Simulation summary

crystal & space group & case & functional & result \\
\hline
strontium telluride Sr$_{4}$Te$_{3}$ & R$\bar{3}$m, No. 166 & - & r2SCAN & cell length a 4.673 Å; unit-cell parameter c 46.06 Å \\
MgZr3 & Pmmn & - & r2SCAN & cell length a 5.182 Å; b-axis length 6.270 Å; unit-cell parameter c 5.594 Å; ρ 5.445 g/cm³; mean nearest-neighbour distance 3.123 Å; minimum interatomic distance 3.110 Å \\
indium gallium aluminum phosphide InGa$_{2}$AlP$_{4}$ & I$\bar{4}$, No. 82 & - & r2SCAN & cell length a 5.578 Å; unit-cell parameter c 11.10 Å \\
Zr2TiAu & P4/mmm & - & r2SCAN & cell length a 3.148 Å; unit-cell parameter c 8.085 Å; ρ 8.854 g/cm³; mean nearest-neighbour distance 3.001 Å; minimum interatomic distance 2.995 Å \\
La3Fe2Sn7 & P2/m & Ca substituting for La (next to 4 Fe and 10 Sn), 1 in 6 & PBEsol & cell length a 4.626 Å; b-axis length 4.611 Å; unit-cell parameter c 13.79 Å; mean distance between the dopant and its 14 nearest neighbours 3.497 Å; relative change in volume per atom -0.149 % \\
alpha-TeO$_{2}$ & - & Cu on the Te site, substitution level 1/16 & r2SCAN & cell length a 4.812 Å; unit-cell parameter c 7.648 Å; mean distance between the dopant and its 4 nearest neighbours 1.873 Å; relative change in volume per atom -2.059 % \\
BaMoSbO6 & P312 & - & r2SCAN & cell length a 5.373 Å; unit-cell parameter c 5.632 Å; ρ 5.319 g/cm³; mean nearest-neighbour distance 2.052 Å; minimum interatomic distance 1.958 Å \\
Mo4SSe3Te4 & P1 & - & r2SCAN+rVV10 & cell length a 3.402 Å; b-axis length 5.880 Å; unit-cell parameter c 14.07 Å \\